First-principles data

We ran ωB97M-V/SMD//B3LYP-D4 with no outer waters on the aqueous [MoO(C6H4O2)(OH)(H2O)] complex (distorted trigonal bipyramidal, doublet, ligand bound by 2 phenolic O; ligand, in any protonation state: catecholate) and found that its lowest Wiberg bond order from Mo to the ligand's phenolic O is 0.64, its highest Wiberg bond order from Mo to the ligand's phenolic O is 0.68, its Wiberg index of the molybdenum–oxo bond is 1.83, its WBI(Mo–OH) is 0.75 and its Mo–OH2 Wiberg bond index is 0.34.